{"compound": "C2N4Si", "space_group": "Pn-3m, cubic", "system": "(111) face", "method": "DFT-r2SCAN", "surface energy γ [J/m^2]": 0.93}
{"compound": "Hf2S", "space_group": "P63/mmc, hexagonal", "system": "(20-21) face", "method": "r2SCAN+rVV10", "surface energy γ [J/m^2]": 2.14}